Simulation summary

formula	functional	remark	relative energy of the lower-edge step site (terrace = 0) [eV]
adsorbed Zr monomer at a type-B step (triangular microfacet) on Rh(111)	RPBE	-	-0.685
Rh adatom at a close-packed Au(100) step	RPBE	the adatom is metastable, as it's lower once it enters or rearranges the surface; functionals disagree on its spin	-0.145
lone Zr adatom at a square-microfaceted A step on Ir(111)	DFT-PBEsol	-	-1.425
lone Ti adatom at a square-microfaceted A step on Pd(111)	RPBE	the adatom is metastable, as it's lower once it enters or rearranges the surface; the program warned about an electronic state; the slab's magnetism may be an artefact	-1.041